| Formula | Symmetry | Case | Method | Remark | Substitution energy [eV] |
|---|---|---|---|---|---|
| La5 O1 Sn3 | Fmmm | point defect F_O, 1/4 substitution | SOGGA | doubtful: it includes the strain energy of another functional's geometry | 0.5 |
| IrGa4Al | I4/mcm | Si substituting for Ga, 1 in 16 | SOGGA | - | -0.2 |
| As1 Ga1 In5 P5 | Cm | point defect Se_P (site 5 of 5), 1/15 substitution | MACE-MPA-0 (machine-learned potential) | - | -0.3 |
| Ni6 S2 Si1 | I4mm | point defect Al_Si, 1/4 substitution | PBEsol | - | 0.0 |
| Ca1 Se4 Y2 | Imma | point defect Bi_Se (4-fold site), 1/32 substitution | HSE06 | doubtful: it includes the strain energy of another functional's geometry | 3.5 |
| O2 Ru1 | Pa3̄ | point defect Rh_Ru, 1/8 substitution | HSE06 | - | 0.2 |
| K1 Na2 O4 V1 | I4̄2m | point defect Hg_Na, 1/8 substitution | r2SCAN | - | 3.8 |
| Ge2 Pd1 Y1 | P2₁/m | point defect Zr_Y, 1/8 substitution | PBEsol | - | 1.1 |
| Al1 Ga2 P1 Sb2 | P1 | point defect As_P (next to 3 Al and 1 Ga), 1/6 substitution | HSE06 | doubtful: it includes the strain energy of another functional's geometry | -0.1 |
| Au1 Sn1 Zr6 | Pm3̄ | point defect Cd_Sn, 1/4 substitution | r2SCAN-L | doubtful: it includes the strain energy of another functional's geometry | 1.2 |
| C2 Ge3 Si7 | P3m1 | point defect Sb_Ge (next to 1 Ge and 3 Si), 1/12 substitution | HSE06 | doubtful: it includes the strain energy of another functional's geometry | 1.2 |
| Se3 Zr1 | P2₁/m | point defect Cu_Zr, 1/8 substitution | r2SCAN+rVV10 | - | 6.0 |